DFT results

formula  space group  system  theory  remark  smallest-magnitude principal value of the HFC tensor A(¹³⁹La) [MHz]  principal ¹³⁹La hyperfine coupling of second-largest magnitude [MHz]  eigenvalue of the ¹³⁹La hyperfine interaction tensor with the largest absolute value [MHz]
hexagonal La2O3  P-3m1  Sc on La's site, charge +1, spin 1/2, about Cs symmetry, nucleus: La with 7 O at 2.30 to 2.74 Å, 2.74 Å from the atom with the most spin  hybrid DFT (HSE06)  the isotropic part lacks core polarization  25.7  -33.3  -33.6